orthorhombic Cs2MoSe4 [Pnma] by r2SCAN+rVV10 -> hole mass (along b) 0.88 m_e, hole mass (along c) 1.7 m_e, hole mass (along a) 6.9 m_e
monoclinic C8H5NiS3Se2 [P2_1] by r2SCAN+rVV10 -> hole mass (along [101]) 3.1 m_e, hole mass (along b) 8.3 m_e, hole mass (at 21° from a) 24 m_e
TmOI [P4/nmm] by r2SCAN+rVV10 -> hole mass (in the ab plane) 0.46 m_e, hole mass (along c) 3.6 m_e
trigonal AcAlO6Os [P312] by DFT (r2SCAN) -> hole mass (in the ab plane) 20 m_e, hole mass (along c) 9.8 m_e
orthorhombic In2O6W [Pnnm] by DFT (r2SCAN) -> hole mass (along c) 2.9 m_e, hole mass (along a) 10 m_e, hole mass (along b) 18 m_e
orthorhombic AsBr2K5S4 [Amm2] by r2SCAN+rVV10 -> hole mass (along b) 1.5 m_e, hole mass (along c) 2.3 m_e
orthorhombic O4RhV [Pnc2] by DFT (r2SCAN) -> hole mass (along a) 0.67 m_e, hole mass (along b) 1.8 m_e, hole mass (along c) 2.0 m_e
monoclinic Ag3Cd2O6Pu [C2/m] by DFT (r2SCAN) -> hole mass (along b) 1.2 m_e, hole mass (at 17° from the normal to the ab plane) 2.1 m_e, hole mass (at 17° from a) 2.7 m_e
tetragonal Cl4Cs2F2Te [I4/mmm] by r2SCAN+rVV10 -> hole mass (in the ab plane) 1.1 m_e
trigonal BiO6SbSr [P-31c] by DFT (r2SCAN) -> hole mass (in the ab plane) 8.0 m_e, hole mass (along c) 3.3 m_e
monoclinic Cl8KMn2V [C2/m] by r2SCAN+U+rVV10 -> hole mass (along [101]) 3.1 m_e, hole mass (at 5° from [10−1]) 12 m_e, hole mass (along b) 16 m_e
orthorhombic CaGe2S4 [Pnma] by DFT (r2SCAN) -> hole mass (along a) 0.69 m_e, hole mass (along c) 1.2 m_e, hole mass (along b) 3.8 m_e